DFT results

Calculations on the gas-phase dissociative electron attachment e⁻ + SnF4(NHMe2) → SnF4⁻ + HNMe2 with r²SCAN-D4//ωB97X-D3(BJ) (remark: not checked against measurements) yield a thermochemical threshold energy at 0 K of -1.05 eV.

With PBE0-D3(BJ)//ωB97X-D3(BJ), we obtain for dissociative electron capture by gaseous SiF(OSiH$_{3}$) to give Si(OSiH$_{3}$) + F⁻ (remark: not checked against measurements) a thermochemical threshold energy at 0 K of 3.12 eV.